Computed values

Calculations on PtHgF6 in R-3 (+0.8% uniaxial strain parallel to [0001]) with r2SCAN yield an energy relative to the unstrained cell of 0.023 meV/atom and a uniaxial stress, positive in tension of 0.205 GPa. Calculations on Si$_3$GeSn$_2$ in P3m1, trigonal (-3% biaxial strain in the (0001) plane) with GFN1-xTB (tight binding) yield an energy relative to the unstrained cell of 14.82 meV/atom and a mean in-plane stress, positive in tension of -2.709 GPa. Calculations on niobium(IV) fluoride in I4/mmm, tetragonal (+1% biaxial strain in the (001) plane) with r2SCAN+D3(BJ) yield an energy relative to the unstrained cell of 2.691 meV/atom and a mean in-plane stress, positive in tension of 3.221 GPa. With SG4, we obtain for the silver zinc niobium oxide AgZnNbO$_4$ in I-4, tetragonal (-1.5% biaxial strain in the (001) plane) an energy relative to the unstrained cell of 0.891 meV/atom and a mean in-plane stress, positive in tension of -0.467 GPa. With PET-OMat-S (machine-learned potential), we obtain for EuCuSF in P4/nmm, tetragonal (+1% uniaxial strain along [001]) an energy relative to the unstrained cell of 0.338 meV/atom and a uniaxial stress, positive in tension of 0.683 GPa. With MACE-MPA-0 (machine-learned potential), we obtain for MnSbS$_2$Br in C2/m, monoclinic (-3% biaxial strain in the (001) plane, other dimensions held) an energy relative to the unstrained cell of 12.44 meV/atom and a mean in-plane stress, positive in tension of -2.911 GPa. With PBEsol, we obtain for elpasolite Cs$_2$NaYbCl$_6$ (-1.2% biaxial strain in the (001) plane) (remark: 4f levels left out) an energy relative to the unstrained cell of 1.656 meV/atom and a mean in-plane stress, positive in tension of -0.655 GPa. With PBEsol, we obtain for the lutetium scandium antimonide Lu$_3$ScSb$_4$ in Pm-3m, cubic (-1.5% uniaxial strain along [111]) (remark: doubtful) an energy relative to the unstrained cell of 0.071 meV/atom. With LAK, we obtain for In$_3$AlP$_2$Sb$_2$ in P3m1, trigonal (-1% biaxial strain in the (10-10) plane) an energy relative to the unstrained cell of 1.915 meV/atom and a mean in-plane stress, positive in tension of -1.018 GPa. With SevenNet-l3i5 (machine-learned potential), we obtain for the sodium barium vanadium fluoride NaBaVF$_6$ in P312, trigonal (+1% biaxial strain in the (0001) plane, other dimensions held) an energy relative to the unstrained cell of 1.078 meV/atom and a mean in-plane stress, positive in tension of 0.981 GPa. With MACE-MPA-0 (machine-learned potential), we obtain for the Sr-Mg-Hg compound SrMg$_2$Hg$_2$ in I4/mmm, tetragonal (+2.4% biaxial strain in the (100) plane, other dimensions held) an energy relative to the unstrained cell of 6.080 meV/atom and a mean in-plane stress, positive in tension of 1.415 GPa. Calculations on the uranium thallium selenide U$_2$TlSe$_6$ in Immm, orthorhombic (+3.6% biaxial strain in the (001) plane) with r2SCAN (remark: doubtful) yield an energy relative to the unstrained cell of 19.24 meV/atom and a mean in-plane stress, positive in tension of 2.832 GPa. Calculations on the Ta-Nb compound Ta$_8$Nb$_3$ in C2/m, monoclinic (-1% biaxial strain in the (001) plane) with SevenNet-l3i5 (machine-learned potential) yield an energy relative to the unstrained cell of 1.135 meV/atom and a mean in-plane stress, positive in tension of -1.032 GPa. Calculations on CsCl-type MnPd (-1.2% biaxial strain in the (001) plane) with PET-OMat-S (machine-learned potential) (remark: not the ground state) yield an energy relative to the unstrained cell of -0.513 meV/atom and a mean in-plane stress, positive in tension of 0.338 GPa. Calculations on Ba$_2$Ru$_2$AsPF$_2$ in Imma, orthorhombic (+1.5% shear strain between [100] and [001]) with PET-OMAD-S (machine-learned potential) yield an energy relative to the unstrained cell of 0.545 meV/atom and a shear stress of 0.587 GPa. With r2SCAN, we obtain for Sn$_4$Ge$_2$Se$_3$Te$_3$ in P2/m, monoclinic (-1% biaxial strain in the (001) plane) an energy relative to the unstrained cell of 1.503 meV/atom and a mean in-plane stress, positive in tension of -0.822 GPa.